DFT results

Task: estimate the r2SCAN+rVV10 result for the reaction OH* + Hhfac → hfac* + H2O (Hhfac = hexafluoroacetylacetone (enol)) on amorphous SiO2 with 4.1 OH per nm² (1.45 nm² cell) (remark: one patch of a glass that a learned potential made; the slab has a lower form).
Answer: final-state (FS) bond length of the new Si–O bond 1.65 Å